First-principles data

Formula  Space group  Theory  Result
Sr4AuCd3  Pmm2  SCAN+rVV10  density of states within about 0.2 eV of the Fermi level 0.797 states/eV per atom
Ti4Co3IrAs4  P-43m  GGA-PBEsol  volume 14.9 Å³/atom